## aluminum nitride (AlN), cobalt interstitial (Co<sub>i</sub>), charge state -1
PBEsol (partly with r2SCAN force constants) + T-matrix results
remark: not checked against measurements; the defect's scattering is probably a little low; a charged defect's resonance can depend on the cell's size; from a small supercell, whose images affect the defect strongly
frequency of the lowest phonon-scattering resonance, sharp or broad, determined from scattering phase shifts: 4.6 THz

## Si dangling bond back-bonded to three Si atoms near the HfSiO<sub>4</sub>/Si(001) interface, 0.5 Å into the Si from interface 2, the lower (001) face of Si against HfSiO4, total charge 0, reaction: Si• + H2O → Si-OH + H
HISS results
remark: one path at one site in one model; the released atom ends up bonded, not free; an end point may not be fully relaxed; the path dips below its start; not checked against measurements
initial-state energy relative to the isolated neutral dangling bond and gas-phase H<sub>2</sub>O: -0.05 eV

## clean Ru(0001), band of the C-O stretch of CO bonded to Ru (one mode per cell) at the reacting site after the step CoCp(CO)2 → Co(C5H5)(CO)* + CO*, 1.0 nm² surface cell
r2SCAN+rVV10 results
remark: the product may have lower forms
average length of the bonds undergoing the stretching vibration: 1.158 angstrom
Cartesian IFC between the bonded atoms in the bond direction: 93.4 eV/Å²

## alpha-quartz silica, tin–aluminum complex (SnSi–AlSi), charge 0, spin 1/2, about C1 symmetry, nucleus: O with 1 Al at 1.82 Å and 1 Sn at 1.98 Å, with the most spin
HSE06 hybrid DFT results
remark: HSE06, which gave the structure, may spread the hole too far
¹⁷O isotropic hyperfine coupling constant: -41.4 MHz
A<sub>dip</sub>(¹⁷O) (A∥ = A<sub>iso</sub> + 2A_dip): -113 MHz
eQV_zz/h at the ¹⁷O nucleus: -11.3 MHz
EFG asymmetry parameter η: 0.72
N↑ − N↓ in the atom's Voronoi cell: 0.758 electrons
s-projected spin magnetization within the atom's PAW sphere: 0.011 electrons

## amorphous InGaZnO<sub>4</sub> surface model (OH coverage = 6.9 nm⁻²), band of the antisymmetric deformation of CH3 bonded to C (6 modes per cell) at the reacting site before the step O-H* + O-SiH2(NHtBu)* → (O)2SiH2* + tBuNH2 (earlier: SiH2(NHtBu)2 binds at O-H and loses NHtBu as tBuNH2), 1.2 nm² surface cell
rev-vdW-DF2 results
remark: not checked against measurements; one small patch, and a learned potential made the glass
integrated IR absorption intensity per cell, polarised along the surface normal: 11 km/mol

## amorphous In-Ga-Zn-O (In:Ga:Zn = 5:1:3), O atom (bonded to 3 In and 1 Zn; 3.73 Å from the defect) at interstitial H (charge -1; as H on metal; nearest metals Zn at 1.7 Å, In at 1.9 Å, Zn at 2.6 Å, In at 3.2 Å and In at 3.3 Å)
HSE06 on r2SCAN geometries results
remark: such values missed their lab check; a learned potential made the glass; usually not the lowest form at this charge; includes a lasting rearrangement of the glass; the sign means little, as η is near 1
¹⁷O QCC (C_Q): -2.91 MHz

## hydroxylated bixbyite Y2O3(111), with 3.1 bridging OH per nm², reaction O-H* + Y(MeCp)3 → O-Y(MeCp)2* + MeCpH (first ligand exchange), 1.94 nm² cell
transition-state theory on r2SCAN+rVV10 results
remark: this method missed its lab check on barriers; a higher saddle may lie on the way; the products lie above the transition state
log10 of the rate constant in s⁻¹ from the adsorbed state at 100 °C: 0.0
log10 of the rate constant in s⁻¹ from the adsorbed state at 200 °C: 2.8
log10 of the rate constant in s⁻¹ from the adsorbed state at 300 °C: 4.6
log10 of the rate constant in s⁻¹ from the adsorbed state at 400 °C: 5.8

## gas-phase dissociative ionization e⁻ + CoCp(chd) → CoCp + chd⁺ + 2 e⁻, chd: 1,3-cyclohexadiene
ωB97M-V//ωB97X-D3(BJ) results
remark: not checked against measurements
thermochemical threshold at 0 K: 10.13 eV